First-principles data

Formula	Symmetry	Theory	ΔE_mix vs. P63/mmc Ag and P63/mmc Cu [meV per atom]
CuAg	#51	SevenNet-0 (machine-learned potential)	100.4